Simulation summary

We ran r²SCAN+D3(BJ)-ATM on Sc2BiO2 (I4/mmm) and found that its mean density of states in a window of roughly ±0.2 eV centred on EF is 0.109 states/eV per atom.
When the neutral Va_Hf defect in a sheet of ordered Hf0.5Zr0.25Ti0.25Te2 (36 atoms/cell) is calculated with AM05, the mean density of states in a window of roughly ±0.4 eV centred on EF is 0.409 states/eV per atom.